When Sc2Co3Al (R-3m) is calculated with DFT-r2SCAN, the Neel temperature is 647 K, the MFA critical temperature T_c is 1150 K, the asymptotic Curie temperature is 1130 K, the spin-wave bandwidth is 728 meV and the fastest spin-wave speed is 12 km s⁻¹.